DFT results

| Formula | Space group | System | Method | Result |
|---|---|---|---|---|
| LaPt | Fm-3m | (110) surface, 16.8 Å film | r²SCAN | mean NN distance 2.929 Å; separation of the film's two opposite outermost atomic planes 14.84 Å; min. internuclear distance 2.855 Å |
| AlB2 | - | (10-11) film, about 10 Å thick, with Ti for the outermost Al | GGA-PBEsol | mean NN distance 1.899 Å; height difference Δz between the highest and lowest atoms 8.502 Å; nearest-neighbour distance from a substitution site to the rest of the slab 2.271 Å |
| BaCaSn | Pnma | (001) surface, 4.8 Å film | HSE | mean NN distance 3.232 Å; separation of the film's two opposite outermost atomic planes 3.167 Å; min. internuclear distance 3.143 Å |
| Ca2LaCu4Ga2 | C2/m | (001) surface, 16.1 Å film | r²SCAN | mean NN distance 2.648 Å; separation of the film's two opposite outermost atomic planes 14.55 Å; min. internuclear distance 2.420 Å |
| Ge2STe | P21/m | (110) surface, 6.6 Å film | HSE | mean NN distance 2.551 Å; separation of the film's two opposite outermost atomic planes 6.259 Å; min. internuclear distance 2.400 Å |
| CaLa2O2 | I4/mmm | (101) surface, 12.0 Å film | r²SCAN | mean NN distance 2.606 Å; separation of the film's two opposite outermost atomic planes 10.35 Å; min. internuclear distance 2.260 Å |
| PdNi2B | Cmcm | (001) surface, 6.6 Å film | r²SCAN | mean NN distance 2.075 Å; separation of the film's two opposite outermost atomic planes 5.555 Å; min. internuclear distance 1.996 Å |
| VW₂GeSi₅ | Fmm2 | (100) facet, t_film = 4.5 Å | GGA-PBEsol | mean NN distance 2.491 Å; separation of the film's two opposite outermost atomic planes 2.896 Å; min. internuclear distance 2.426 Å |